First-principles data

ZnCN2 in C2/c by r2SCAN+D4 => density 3.51 g/cm³, energy above competing phases 40 meV/atom
NaSbBr₄ in #52 by r2SCAN+rVV10 => net magnetic moment 0.0 μB per atom
GaSi₃P in #9 by r2SCAN => formation energy -0.1 eV per atom
Ca₂CdAs₂ in #36 by HSE06 with spin-orbit coupling => Rashba coefficient of the valence edge in HSE06 0.17 eV Å, excess of the least direct gap over the band gap with spin-orbit coupling in HSE06 0.00 eV, overall share of the valence edge's spins on one axis in HSE06 70 %, valley splitting of the valence edge in HSE06 0.000 meV
ThAu2Zn2 in I4/mmm by PBEsol => formation energy -0.5 eV per atom
BiPO4 in P21/m by r2SCAN => shear modulus 37 GPa, Young's modulus 92 GPa
RbTaO₃ in #38 by r2SCAN => electronic permittivity 4.78, lowest optical vibration at Γ 8 cm⁻¹, highest vibration at Γ, with the longitudinal shift 749 cm⁻¹, mean frequency of the polar vibrations 8 cm⁻¹
Li₂NiF₄ in #139 by r2SCAN+U => calculated band gap 5.2 eV
Ca(N₃)₂ in #70 by r2SCAN+rVV10 => formation energy -0.3 eV per atom [experiment: formation enthalpy 3.5 kcal/mol (298 K)]
Os2VGa in Fm-3m by r2SCAN => density 15.29 g/cm³, energy above competing phases -31 meV/atom, cohesive energy 6.25 eV/atom, states at Fermi level 0.17 per eV per atom
Ca₂TiSiO₆ in #225 by r2SCAN => net magnetic moment 0.0 μB per atom
KSnAs in #186 by r2SCAN+rVV10 => calculated least direct gap 0.75 eV